First-principles data

formula; system; theory; result
[Si(C2H4NO2)2(OH)2] in water; "octahedral, singlet, ligand bound by 2 amine N and 2 carboxyl O; ligand, in any protonation state: glycinate"; ωB97M-V/SMD//B3LYP-D4 with no outer waters; "E_HOMO -10.473 eV; E(LUMO) (may correspond to a diffuse state) 0.779 eV; continuum solvation energy -150.3 kJ/mol; μ 8.92 D"
[YCl2(H2O)6]+ in water; dodecahedral, singlet; ωB97M-V/SMD//B3LYP-D4 with no outer waters; "E_HOMO -10.215 eV; E(LUMO) (may correspond to a diffuse state) 0.367 eV; continuum solvation energy -366.3 kJ/mol; total dipole moment (COM origin) 5.81 D"
aqueous [Cd(H3SiO4)(H2O)5]⁺; "octahedral, singlet, ligand bound by 1 O, protonated at O ×3; ligand, in any protonation state: silicate"; ωB97M-V/SMD//B3LYP-D4 with no outer waters; "E_HOMO -10.576 eV; E(LUMO) (may correspond to a diffuse state) 0.272 eV; continuum solvation energy -367.1 kJ/mol; total dipole moment (COM origin) 12.10 D"
aqueous [Ni(SO3)(H2O)5]; "octahedral, triplet, ligand bound by 1 O; ligand, in any protonation state: sulfite"; ωB97M-V/SMD//B3LYP-D4 with no outer waters; "E_HOMO -8.483 eV; E(LUMO) (may correspond to a diffuse state) 0.610 eV; continuum solvation energy -258.8 kJ/mol; μ 20.17 D"